formula & symmetry & case & theory & remark & substitutional energy [eV] \\
\hline
SnGe$_{11}$ & R3, No. 146 & N incorporated on the Ge sublattice (N$_{Ge}$) (site 2 of 7), 1 in 44 & LDA & doubtful: it includes the strain energy of another functional's geometry & 1.73 \\
wurtzite-stannite MgCu$_{2}$SiSe$_{4}$ & - & Rh incorporated on the Si sublattice (Rh$_{Si}$), 1 in 4 & HSE & doubtful: it includes the strain energy of another functional's geometry & 2.14 \\
alpha-tellurium dioxide & - & Fe incorporated on the Te sublattice (Fe$_{Te}$), 1 in 16 & GGA-PBEsol & - & 0.81 \\
G-phase MnAl$_{12}$ & - & Co incorporated on the Mn sublattice (Co$_{Mn}$), 1 in 4 & r²SCAN & - & -0.03 \\